germanium-III, +1% biaxial strain in the (001) plane; r2SCAN+rVV10; conduction-band effective mass 0.09 m₀; vs experimental value: unstrained Ge (Fd-3m): electron mass 0.082 m_e (light electrons (smaller of two masses))